DFT results

Within r²SCAN+rVV10, CsCl-type BaSe is found to have a B/G ratio of 1.96, a longitudinal acoustic velocity of 3.62 km/s, a shear sound velocity of 2.00 km/s, a mean sound velocity vm of 2.23 km/s, a Debye temperature of 211 K and a κL,min of 0.43 W m-1 K-1.

Within r2SCAN meta-GGA, Zr2Nb2Au in No. 139 (remark: metallic, and in good metals electrons carry most of the heat) is found to have a B/G ratio of 3.21, a longitudinal acoustic velocity of 4.58 km/s, a shear sound velocity of 2.15 km/s, a mean sound velocity vm of 2.42 km/s, a Debye temperature of 267 K and a κL,min of 0.68 W m-1 K-1.

C10H10Cl6CoN2 in No. 2 was studied in r²SCAN+rVV10 shifted to the HSE06 gap, where its index of refraction at 589 nm for light polarized 40° from the c-axis equals 1.68, its index of refraction at 589 nm for light polarized 53° from the c-axis equals 1.72 and its principal refractive index at 589 nm (26° from a) equals 1.85.

Ta5Rh4Ir in No. 123 was studied in r2SCAN meta-GGA, where its unscreened Drude plasma frequency ħω_p equals 7.04 eV, its lowest bare plasma energy over all polarisations equals 6.59 eV, its solar absorptivity of the opaque material equals 37 %, its visible light transmittance of a 10 nm film equals 16 %, its hyperbolic window width equals 0.00 eV and its average interband ε₂ between 800 and 2500 nm equals 19.

MgPt2Zn3Si2 in P3m1 was studied in r2SCAN meta-GGA, where its interband imaginary permittivity ε″ at 3 eV equals 13 and its interband imaginary permittivity ε″ at 5 eV equals 8.9.

C11H12CuMoN2O9P2 in P-1 was studied in r²SCAN+rVV10, where its average partial charge on oxygen by Bader partitioning equals -1.32 e.

Ni2Ga2Ge in No. 164 was studied in r2SCAN meta-GGA, where its unscreened Drude plasma frequency ħω_p equals 5.12 eV, its lowest bare plasma energy over all polarisations equals 3.80 eV, its ħω of the lowest plasmon equals 16.47 eV, its plasmonic FOM (−Re ε/Im ε) at 633 nm equals 0.07, its solar absorptivity of the opaque material equals 43 % and its visible light transmittance of a 10 nm film equals 24 %.

Within r2SCAN meta-GGA, TaFe4Ir in No. 216 is found to have an interband imaginary permittivity ε″ at 3 eV of 14 and an interband imaginary permittivity ε″ at 5 eV of 13.

Within r²SCAN+rVV10, C16H21BrO in P21 is found to have an E(VB) − E(VB−1) of 0.35 eV.

Within r²SCAN+rVV10, AuTe2Cl in No. 63 is found to have a number of 3p electrons per chlorine atom in filled states of 5.6 and an occupied Cl 3p band center relative to the Fermi level of -2.85 eV.

Zr4CoGa12 in No. 229 was studied in r2SCAN meta-GGA, where its distance between the nearest cobalt and gallium atoms equals 2.35 Å, its first-neighbor distance r(Ga–Ga) equals 2.72 Å and its distance between the nearest zirconium and gallium atoms equals 2.92 Å.

BaCaCu2P2 in No. 164 was studied in r2SCAN meta-GGA, where its distance between the nearest copper and phosphorus atoms equals 2.37 Å, its distance between the nearest calcium and copper atoms equals 3.04 Å and its distance between the nearest barium and phosphorus atoms equals 3.33 Å.